First-principles data

- wurtzite AlN with Mg on 8.33% of the cation sites and Zr on 8.33% of the cation sites, (0001) film at -3% biaxial strain, one quasi-random Al40Mg4Zr4N48 cell, uniform polarization reversal through the layered hexagonal structure: PBEsol (remark: the same calculation in r2SCAN+rVV10 missed its lab check; real films switch at far lower fields) intrinsic coercive field from the path's steepest slope (forward) 40.8 MV/cm, intrinsic coercive field from the path's steepest slope (backward) 40.3 MV/cm
- reaction [Mn(H3SiO4)(H2O)5]⁺ + H3SiO4⁻ ⇌ [Mn(H3SiO4)2(H2O)4] + H2O in water, ligand, in any protonation state: silicate: ωB97M-V/SMD//B3LYP-D4 with 12 explicit outer waters (remark: this method missed its lab check; the method's mean absolute error on like measurements is 2.5 log units) log10 of the binding constant at 25 °C 2.2, standard Gibbs energy of reaction at 25 °C -12.7 kJ/mol
- vanadium on Mo's site in free-standing monolayer MoSi2N4: HSE06 most stable charge with Fermi level in mid gap -1 e, highest stable charge 0.00 e, lowest stable charge -1 e
- orthorhombic HfO2 (space group Pca21, orthorhombic), nearest-neighbor V_O–H_i pair, charge -1, at a 4-fold site of O, C1 symmetry, local vibrational mode: the 2nd highest of 3: r²SCAN harmonic wavenumber 1404 cm-1, harmonic wavenumber (D in place of the defect's H) 1006 cm-1
- orthorhombic Al2Ti (space group Cmmm, orthorhombic), nearest-neighbor N_i–V_Al pair, vacancy on the 2b Al site, with the a axis shorter than b: RPBE + defect scattering theory (remark: not checked against measurements) residual resistivity in the dilute limit (averaged over directions) 23.3 μΩ cm per at.%
- amorphous SiO2 surface model (OH coverage = 4.1 nm⁻²), band of the bend of OH bonded to Si (mixed with the Si-O stretch of OH bonded to Si; one mode per cell) at the reacting site after the step O-H* + (O)2Hf(NEtMe)2* → (O)3Hf(NEtMe)* + HNEtMe (earlier: Hf(NEtMe)4 binds at O-H and loses NEtMe as HNEtMe, then the grafted group loses NEtMe as HNEtMe to another O-H), 1.5 nm² cell: PBEsol (remark: not checked against measurements; one small patch, and a learned potential made the glass; the product may have lower forms) infrared intensity (per cell, field normal to the surface) 24 km/mol
- amorphous In-Ga-Zn oxide (In:Ga:Zn = 3:1:2), nearest metal to an H on metal at an O vacancy holding one H (charge -1; with two electrons trapped on metals): HSE06 ΔSCF on r2SCAN geometries (remark: not checked against measurements; a learned potential made the glass; most sites may ionize in a larger cell; most sites are probably less stable than at charge +1) scatter (1σ) of the core-level Ga 2p binding-energy shift (over 4 sites where that is Ga) 0.41 eV, scatter (1σ) of the core-level Zn 2p binding-energy shift (over 9 sites where that is Zn) 0.29 eV
- the gas-phase dissociation W(CO)4(NMe3)⁻ → W(CO)4⁻ + NMe3: ωB97M-V//ωB97X-D3(BJ) (remark: not checked against measurements) dissociation energy at 0 K 1.02 eV
- a-In–Ga–Zn–O with cation ratio In:Ga:Zn = 3:1:1, Zn atom (bonded to 4 O; to 3 O without the defect; 3.83 Å from the defect) at an O vacancy (charge +2; the missing O was bonded to 2 In and 2 Zn; nearest metals Zn at 2.1 Å, In at 2.2 Å, In at 2.4 Å, Zn at 3.1 Å and In at 3.8 Å): HSE06 on r2SCAN geometries (remark: such values missed their lab check; a learned potential made the glass) quadrupole coupling C_Q of ⁶⁷Zn 35.1 MHz
- monolayer MoSe2 on a polar monolayer of α-In2Se3-type In2S3, 2×2 on √3×√3 cells, rotated by 30°, the polar layer strained to fit: r2SCAN+rVV10 (remark: not checked against measurements) magnitude of the electrostatic potential step across a lone α-In2Se3-type In2S3 layer on this lattice 1.664 V
- 4H-SiC (space group P63mc, hexagonal), nearest-neighbor Cl_C–H_i pair, on the hexagonal site of C, net spin 0 μB at charge 0 and 1 μB at charge -1: DD-r2SCAN (remark: a lower electronic state was found; depends on the cell's size; such values missed their lab check) emission width at 0 K (hole capture at charge -1) 0.40 eV
- cubic ScAl (space group Pm-3m, cubic), chemical (antisite) disorder, long-range order parameter 0.75, where 1 is ordered and 0 random, begun with parallel moments: LDA on PBEsol geometries (remark: relaxed without spin) density of states at the Fermi level 0.79 states/(eV atom), energy above the perfect crystal 0.098 eV/atom
- HCOOH* → CHOH* + O* on Ru(0001) with 1.9 nm⁻² of preadsorbed 1,3-cyclohexadiene, 1.59 nm² cell, chd: 1,3-cyclohexadiene: optB88-vdW//rev-vdW-DF2 (remark: not checked against measurements; an adsorbed state may be short-lived) reaction energy (each species adsorbed separately) -0.57 eV
- H-terminated Si(001)-(2×1), neutral Al atom on Si's site, 2.36 nm² cell: rev-vdW-DF2//r2SCAN+rVV10 (remark: r2SCAN+rVV10 missed its lab check; a state is metallic, and so sensitive to the k-mesh) segregation energy from the ninth atomic layer to the sixth atomic layer (negative if favourable) -0.01 eV, segregation energy from the ninth atomic layer to the top atomic layer, with that site's H gone to the gas as ½ H2 (negative if favourable) -0.22 eV
- gaseous Mo(vtms)(CO)5, name: pentacarbonyl(vinyltrimethylsilane)molybdenum: G0W0@ωB97X-D3(BJ)//ωB97X-D3(BJ) (remark: not checked against measurements) binding energy of occupied level 13 (counted from the highest, with levels of like energy grouped) 15.3 eV, binding energy of occupied level 14 (counted from the highest, with levels of like energy grouped) 15.3 eV, binding energy of occupied level 15 (counted from the highest, with levels of like energy grouped) 15.7 eV, binding energy of occupied level 16 (counted from the highest, with levels of like energy grouped) 15.9 eV, binding energy of occupied level 17 (counted from the highest, with levels of like energy grouped) 16.0 eV, binding energy of occupied level 18 (counted from the highest, with levels of like energy grouped) 16.5 eV
- cubic C (space group Fd-3m, cubic), nearest-neighbor V_C–V_C pair, net spin 2 μB at charge 0 and 1 μB at charge -1: r²SCAN (remark: the spin is unsure; may be a broken-symmetry spin state) mass-weighted displacement ΔQ between the charge states (0/-1) 0.39 amu^½ Å, largest displacement of an atom between the charge states (0/-1) 0.06 Å